According to PBEsol on r2SCAN+rVV10 geometries, a Pca2_1 HfO<sub>2</sub> (101) slab in vacuum (8 cation layers) (polar axis c, 1×2 cell, with 1 × (OH⁻ added on the positive face and H⁺ added on the negative face) per 73 Å² cell) (remark: not checked against measurements; includes the effect of the field from its faces' net charge) has a surface excess energy per unit area relative to the parent crystal and gaseous H<sub>2</sub>O at 0 K, averaged over both sides of 1.569 J/m^2, a relative energy ΔE taking the bulk m-phase (P21/c) and isolated H<sub>2</sub>O at 0 K as zero of 505.7 meV per cation and a total-energy change per pair of compensating surface charges, relative to the bare film, with H<sub>2</sub>O consumed (negative if favored) of -3.637 eV.
At the r2SCAN on r2SCAN+rVV10 geometries level, a free-standing (001) film of 4 cation layers cut from monoclinic (P21/c) ZrO2 (in-plane lattice relaxed, with areas as cut, bare) (remark: not checked against measurements; the film left that phase as it relaxed, and what it became depends on the search) shows a surface excess energy per unit area relative to the parent crystal, averaged over both sides of 1.011 J/m^2, an energy difference E − E<sub>m</sub> (m: bulk monoclinic P21/c phase) of 423.7 meV per cation and a size of the vacuum-level shift from one face to the other of 0.00 eV.
According to r2SCAN on r2SCAN+rVV10 geometries, a Pca2_1 Hf<sub>0.5</sub>Zr<sub>0.5</sub>O<sub>2</sub> (111) slab in vacuum (5 cation layers) (polar axis c, Hf and Zr in alternate planes, at +3% biaxial strain, bare) (remark: not checked against measurements; includes the effect of the field from its faces' net charge) has a surface excess energy per unit area, averaged over both sides and referenced to the equally strained crystal of 1.444 J/m^2 and a total energy referenced to the zero-strain bulk monoclinic phase (space group P21/c) of 538.6 meV per cation.